DFT results

With r²SCAN+rVV10, we obtain for Ba3GeTe (Pnma, orthorhombic) a density of 4.54 g/cm³, an energy above competing phases of 151 meV/atom, a cohesive energy of 3.73 eV/atom and a states at Fermi level of 0.05 per eV per atom.

Calculations on PtPd3Ni2 (P4/mmm, tetragonal) with DFT (r2SCAN) yield an energy of formation of -0.06 eV per atom.

With DFT (r2SCAN), we obtain for the Al2Ac(10-12) surface (P6/mmm, hexagonal) a work function of 3.22 eV.

With DFT (r2SCAN), we obtain for the ZnNi4Hf(211) surface (F-43m, cubic) (NM calculation) a surface energy of 2.30 J/m².

Calculations on the barium zinc oxysulfide(010) surface (Cmcm, orthorhombic) with DFT (r2SCAN) yield a surface energy of 0.51 J/m².

Calculations on the Au6Ti2Hf(310) surface (Immm, orthorhombic) (slab: large) with DFT (r2SCAN) yield an adsorption energy of F by r2SCAN of -2.28 eV.

With DFT (r2SCAN), we obtain for BiPb2KSe2S2 (R-3m, rhombohedral) an energy of formation of -0.80 eV per atom.

With r²SCAN+rVV10, we obtain for Cs2AgInCl6 double perovskite (Fm-3m) a shear modulus of 14 GPa and a Young's modulus of 38 GPa.